cubic Au3As [Pm-3m, #221] / optB88-vdW / calculated E_gap: 0.71 eV
triclinic ordered ScAl0.75In0.25O3 [P-1, #2] / HSE / calculated E_gap: 6.39 eV
CaMg2Y3Te3Se3 [Cm] / r²SCAN / calculated E_gap: 0.00 eV
cubic BN, ε_biax = +1% in the (111) plane, all other strains zero / GFN1-xTB (tight binding) / calculated E_gap: 9.47 eV; vs experiment: unstrained BN (cubic, F-43m): band gap 6.0 eV (uncertainty 0.5 eV, X-ray emission spectra)